DFT results

monoclinic HfO2(-111), starting from the bare surface, with 2 Cl put in place of O at 5.3 per nm², recoil ejection of HfCl3 from the surface, whole HfCl3 group kicked along the outward surface normal, 3 Hf–Cl bonds to the surface, group's Hf atom 1.59 Å below the topmost atom, 1.31 nm² cell, 0 K; PBEsol on r2SCAN geometries (remark: not checked against measurements); neutral HfCl3 removal energy at frozen geometry 6.22 eV
β-Si3N4(0001) with 6.0 Cl and 6.0 NH per nm², recoil ejection of SiCl from the surface, kick along the outward normal to the group SiCl as a whole, which has 3 Si-N bonds to the surface and whose Si lies 1.80 Å below the highest atom, 1.50 nm² cell at 0 K; RPBE on r2SCAN geometries (remark: not checked against measurements); neutral SiCl removal energy at frozen geometry 11.23 eV
initially bare Cu(100), then modified (added Cl: 7.9 per nm²), recoil ejection of Cu from the surface, kick along the outward normal to the Cu atom, which has 8 Cu-Cu and 2 Cu-Cl bonds to the surface and lies 1.66 Å below the highest atom, 1.01 nm² cell at 0 K; r2SCAN meta-GGA (remark: this method missed its lab check on differences between elements' cohesive energies); frozen-geometry removal energy E_rem of neutral Cu 4.24 eV
F-modified Ge(100) (4.7 F atoms/nm² added to the clean p(2×2) buckled-dimer surface), recoil ejection of F from the surface, 1.28 nm² slab at 0 K, outermost F launched along the outward normal, 1 bond to substrate Ge; r2SCAN meta-GGA (remark: this method missed its lab check on differences between elements' cohesive energies); frozen-geometry removal energy E_rem of neutral F 4.70 eV
initially bare Mo(110), then modified (added S: 10.7 per nm²), recoil ejection of S from the surface, kick along the outward normal to the S atom, which has 3 S-Mo bonds to the surface and is outermost, 0.84 nm² cell at 0 K; r2SCAN+rVV10 on r2SCAN geometries (remark: the same calculation in r2SCAN missed its lab check on differences between elements' cohesive energies); frozen-geometry removal energy E_rem of neutral S 5.47 eV
initially bare W(110), then modified (added O: 3.5 per nm²), recoil ejection of W from the surface, kick along the outward normal to the W atom, which has 10 W-W and 1 W-O bonds to the surface and lies 1.15 Å below the highest atom, 0.85 nm² cell at 0 K; r2SCAN meta-GGA (remark: this method missed its lab check on differences between elements' cohesive energies; the free atom's calculated spin isn't the real one's); frozen-geometry removal energy E_rem of neutral W 10.55 eV
Si0.5Ge0.5(100)-(2×1), with one H on each dimer atom, then modified (added O: 1.6 per nm²), recoil ejection of SiHO from the surface, kick along the outward normal to the group SiHO as a whole with ligands that it shared with its neighbours, which has 2 Si-Ge and 1 O-Si bonds to the surface and whose Si lies 1.36 Å below the highest atom, 1.22 nm² cell at 0 K; r2SCAN+rVV10 on r2SCAN geometries (remark: not checked against measurements); neutral SiHO removal energy at frozen geometry 7.65 eV
α-cristobalite SiO2(101) with 4.9 F per nm², then modified (O replaced by 2 F: 3.7 per nm²), recoil ejection of SiF3 from the surface, kick along the outward normal to the group SiF3 as a whole, which has 1 Si-O bond to the surface and whose Si lies 1.02 Å below the highest atom, 1.63 nm² cell at 0 K; RPBE on r2SCAN geometries (remark: not checked against measurements); neutral SiF3 removal energy at frozen geometry 5.59 eV